- ordered zinc-blende SiGe, O interstitial migration, neutral charge state: RPA+ on HSE06's orbitals (remark: The final single points moved r2SCAN's barrier by -0.16 eV, so it depends on the k-points, or on which electronic state a run finds; HSE06's own value at that k-point differs by 0.45 eV from that with the cell's usual sampling, so the defect's levels disperse or its state differs; The program warned of gap_may_close) migration energy E_m for 3D transport 2.27 eV
- ordered crystalline ZnGaInO4, Be interstitial migration, 2+ charge state: r2SCAN migration barrier E_m in the [0 1 0] direction 1.14 eV, upper-bound migration energy E_m parallel to the (0 0 1) plane 1.38 eV, upper bound to the energy barrier for migration in three dimensions 3.56 eV
- zinc-blende BN, Hf interstitial migration, 4+ charge state: r2SCAN (remark: this method missed its lab check) migration energy E_m for 3D transport 4.16 eV
- β-Si3N4, In interstitial migration, 1+ charge state: RPA+ on HSE06's orbitals (remark: this method missed its lab check) activation energy for migration along [0 0 1] 0.04 eV
- zinc-blende GaP, Mg interstitial migration, 2+ charge state: r2SCAN migration energy E_m for 3D transport 1.03 eV
- zinc-blende GaAs, N interstitial migration, neutral charge state, unpaired electrons: 1: RPA+ on HSE06's orbitals (remark: The program warned of gap_may_close and lost_moment) migration energy E_m for 3D transport 1.23 eV
- ordered ferroelectric ZrHfO4, Zn interstitial migration, neutral charge state: HSE06 (remark: this method missed its lab check) activation energy for migration along [1 0 0] 1.65 eV
- Ho2Na2B2TeO10 (P21/c, monoclinic), Na interstitial migration, ion charge: 1, path: the easiest: HSE06 on a learned potential's paths migration energy barrier 0.15 eV